Calculated properties

formula	symmetry	case	functional	result
AlGaNAs	Pmm2	-	PBE	density of states within about 0.2 eV of the Fermi level 0.158 states/eV per atom; mean Fermi velocity 4.607 10⁵ m/s
Ru2HgSi	P4/mmm	-1.2% uniaxial strain along [110]	PBEsol	density of states within about 0.2 eV of the Fermi level 1.078 states/eV per atom; mean Fermi velocity 3.154 10⁵ m/s; energy relative to the unstrained cell 1.466 meV/atom; uniaxial stress, positive in tension -2.533 GPa
Sn2SSe2Te	P3m1	-	PBEsol	density of states within about 0.2 eV of the Fermi level 0.555 states/eV per atom
SnAuIn2	P3m1	-	revPBE	density of states within about 0.2 eV of the Fermi level 0.487 states/eV per atom